Simulation summary

According to r2SCAN meta-GGA, orthorhombic FePS [No. 31] has a shortest P–S distance of 2.19 Å and a shortest Fe–P distance of 2.22 Å.

At the r2SCAN meta-GGA level, tetragonal La$_2$In$_8$Al [No. 123] shows a shortest In–Al distance of 2.88 Å, a first-neighbor distance r(In–In) of 3.07 Å and a shortest La–In distance of 3.31 Å.

According to r2SCAN meta-GGA, Nb4MnRu3 [P4/mmm] has a shortest Nb–Mn distance of 2.64 Å and a shortest Nb–Ru distance of 2.70 Å.

According to r2SCAN meta-GGA, triclinic Am$_3$NbO$_7$ [No. 2] has a shortest Nb–O distance of 1.98 Å and a shortest Am–O distance of 2.22 Å.

According to r2SCAN+rVV10, monoclinic bismuth antimonide (BiSb) [No. 10] has a first-neighbor distance r(Sb–Sb) of 2.89 Å and a shortest Bi–Sb distance of 3.00 Å.

According to r2SCAN+rVV10, orthorhombic In$_5$Bi$_3$ [No. 65] has a shortest In–Bi distance of 3.30 Å, a first-neighbor distance r(In–In) of 3.33 Å and a first-neighbor distance r(Bi–Bi) of 3.36 Å.

According to r2SCAN meta-GGA, monoclinic K$_3$LiPb$_2$O$_6$ [No. 12] has a shortest Pb–O distance of 2.21 Å, a shortest Li–O distance of 2.30 Å and a shortest K–O distance of 2.65 Å.

At the r2SCAN meta-GGA level, ScAu2In [Fm-3m] shows a shortest Au–In distance of 2.92 Å and a shortest Sc–Au distance of 2.92 Å.

According to r2SCAN meta-GGA, cubic CuV$_2$Se$_4$ [No. 227] has a shortest Cu–Se distance of 2.36 Å and a shortest V–Se distance of 2.54 Å.

According to r2SCAN+rVV10, trigonal SrAgBiCl$_6$ [No. 163] has a shortest Bi–Cl distance of 2.72 Å, a shortest Ag–Cl distance of 2.76 Å and a shortest Sr–Cl distance of 2.88 Å.

According to r2SCAN meta-GGA, Gd4PtCd [F-43m] has a shortest Gd–Pt distance of 2.87 Å, a first-neighbor distance r(Cd–Cd) of 3.13 Å and a shortest Gd–Cd distance of 3.33 Å.

At the r2SCAN+rVV10 level, triclinic C$_{22}$H$_{24}$Cl$_2$N$_2$O$_4$ [No. 2] shows a shortest H–N distance of 1.05 Å, a shortest C–H distance of 1.08 Å, a shortest C–O distance of 1.24 Å, a shortest C–N distance of 1.35 Å, a first-neighbor distance r(C–C) of 1.38 Å and a shortest C–Cl distance of 1.74 Å.

At the r2SCAN meta-GGA level, orthorhombic Ti$_3$Nb$_2$In$_3$ [No. 71] shows a shortest Ti–Nb distance of 2.90 Å, a first-neighbor distance r(Ti–Ti) of 2.93 Å and a shortest Ti–In distance of 2.94 Å.

At the r2SCAN meta-GGA level, monoclinic TiNi$_2$Pd$_6$ [No. 12] shows a shortest Ti–Pd distance of 2.56 Å and a shortest Ni–Pd distance of 2.63 Å.

According to r2SCAN+rVV10, kalicinite (potassium acid carbonate) has a shortest H–O distance of 1.02 Å, a shortest C–O distance of 1.25 Å and a shortest K–O distance of 2.67 Å.

At the r2SCAN+rVV10 level, Ce1 Pd3 Rb2 S6 [Fmmm, orthorhombic] shows a shortest Pd–S distance of 2.34 Å, a shortest Ce–S distance of 2.75 Å and a shortest Rb–S distance of 3.27 Å.